Computed values

Within r2SCAN, HoNiGa4 (space group Cmcm, #63) is found to have a D(EF) of 0.29 per eV per atom. CaPtIn5 (space group P4/mmm) was studied in r2SCAN, where its distance between the nearest platinum and indium atoms equals 2.80 Å, its nearest-neighbour spacing d(In–In) equals 3.03 Å and its distance between the nearest calcium and indium atoms equals 3.25 Å. Within r2SCAN+U+rVV10, KCo2PdBr8 (space group P-1, #2) is found to have a calculated band gap Eg of 0.3 eV. Within r2SCAN, Ba2Mg6AgGa (space group R-3m, #166) is found to have an avg. Bader vol. (Ba) of 34.8 Å^3, an avg. Bader vol. (Mg) of 15.0 Å^3, an avg. Bader vol. (Ag) of 65.1 Å^3 and an avg. Bader vol. (Ga) of 66.2 Å^3. Within r2SCAN, MgFeCo2C (space group C2/m, #12) is found to have an elastic tensor component C46 of 5.8 GPa. BaIn2Br6 (space group R3, #146) was studied in r2SCAN+rVV10, where its hole eff. mass (ab plane) equals 3.6 m₀ and its mh* along c equals 0.73 m₀. Y2Au4InGa3 (space group P-4m2, #115) was studied in r2SCAN, where its EFG tensor eigenvalue Vzz for Y equals 3.41 ×10²¹ V/m², its EFG asymmetry parameter η at the Y site equals 0.10, its EFG tensor eigenvalue Vzz for In equals -5.40 ×10²¹ V/m², its EFG asymmetry parameter η at the In site equals 0.00, its abs(CQ) for In equals 101 MHz and its highest-frequency In NQR line equals 16.8 MHz. LiSc2PaSe6 (space group R3, #146) was studied in r2SCAN+rVV10, where its EFG tensor eigenvalue Vzz for Li equals 0.014 ×10²¹ V/m², its EFG asymmetry parameter η at the Li site equals 0.00, its abs(CQ) for Li equals 0.014 MHz, its highest-frequency Li NQR line equals 0.007 MHz, its EFG tensor eigenvalue Vzz for Pa equals -0.99 ×10²¹ V/m² and its EFG asymmetry parameter η at the Pa site equals 0.00. C10H8BCl2N2 (space group P-1, #2) was studied in r2SCAN+rVV10, where its EFG tensor eigenvalue Vzz for B equals 0.71 ×10²¹ V/m², its EFG asymmetry parameter η at the B site equals 0.88, its abs(CQ) for B equals 0.694 MHz and its highest-frequency B NQR line equals 0.390 MHz. Within r2SCAN+rVV10, Sr2AgPbCl8 (space group P-1, #2) is found to have an effective electron mass at 5° to the [1−10] direction of 6.7 m₀ and an effective mass of electrons at an angle of 12° to the normal of the ab plane of 22 m₀. BaRhF5 (space group C2/c, #15) was studied in r2SCAN, where its energy above hull (E_hull) equals 118 meV per atom, its energy of cohesion equals 4.49 eV atom⁻¹ and its density ρ equals 4.39 g/cm³. CaCoAuP (space group P4/nmm) was studied in r2SCAN, where its V/N equals 18 Å^3/atom. Within r2SCAN+rVV10, anti-K2NiF4-type Sr4Sb2O is found to have a V/N of 30 Å^3/atom. Within r2SCAN, Ti6CoAs2 (space group P-62m, #189) is found to have a V/N of 15 Å^3/atom. Cr2O5 (space group P-1, #2) was studied in r2SCAN+U+rVV10, where its density of states effective mass of holes equals 8.2 m₀, its hole effective density of states (Nv) at 300 K equals 5.9e+20 per cm³ and its ΔE to next VB (same spin) equals 0.03 eV. Within r2SCAN, La2CoRu2 (space group Immm, #71) is found to have a normalized volume derivative of the magnetic moment, (V/M)(dM/dV) of 1.03 and a K of 94.7 GPa.